According to RPBE//rev-vdW-DF2, MoBr4(g) + 4/3 (CH3)2NNH2(g) = Mo(s) + 4/3 CH3NCH2(g) + 2/3 N2(g) + 4 HBr(g) (remark: this method missed its lab check, putting depositions too far uphill) has a reaction energy (electronic) of 1.32 eV, a Gibbs free energy change at 200 °C for gaseous reactants and products each at 1 bar of -1.64 eV, a Gibbs free energy change at 300 °C for gaseous reactants and products each at 1 bar of -2.13 eV and a Gibbs free energy change at 400 °C for gaseous reactants and products each at 1 bar of -2.63 eV.